DFT results

Within LDA, Sn3GeSe4 in Cm (remark: doubtful: it includes the strain energy of another functional's geometry) is found to have a ΔE_f of -0.19 eV per atom.